DFT results

- KNa2VO4 (1 0 0) (I-42m), t_film = 8.6 Å: HSE03 ionization energy 6.97 eV
- In2NSb (Pmc21): PBEsol bulk modulus B0 70 GPa
- La2IrPd (Fm-3m), (110) surface, 5.0 Å film: r2SCAN+SOC N(E) within ~0.2 eV of EF 0.609 states/eV per atom
- Sr3Zn3Ga (P-1), (110) surface, 8.4 Å film: rev-vdW-DF2 calculated E_gap 0.00 eV
- Hf8C2N3 (1 1 0) (C2/m), t_film = 11.0 Å: TM work function 3.22 eV
- MgCo2P2 (I4/mmm), Pd substituting for Co, 1 in 10: MGGAC N(E) within ~0.4 eV of EF 0.577 states/eV per atom
- Ta2PdAl3 (P63/mmc), (10-10) surface, 8.9 Å film: r2SCAN surface formation energy 2.27 J/m2
- SrCaAu4Al2 (C2/m): PBEsol N(E) within ~0.4 eV of EF 0.426 states/eV per atom, formation energy referenced to the P63/mmc phases of CaAu2Al and SrAu2Al 16.37 meV/atom
- Ti4Ru5Ga (P4/mmm): HSE06 calculated E_gap 0.00 eV
- AgGaP2Se6 (P-31c), cadmium atom occupying a gallium lattice site, 1 in every 4 substituted: CAM-B3LYP net magnetic moment of the simulation cell (spin only) 1 Bohr magnetons, maximum atom-resolved spin moment 0.124 Bohr magnetons
- Al3B5P5As3 (P3m1), Ti substituting for Al (site 2 of 3), 1 in 9: r2SCAN+D3(BJ) substitutional energy 0.74 eV
- Cs2SiS3 (C2/m), neutral Si vacancy, 36-atom cell, from the pure elements: PBEsol+D3(BJ) (remark: doubtful: it includes the strain energy of another functional's geometry) defect formation enthalpy ΔHf 4.41 eV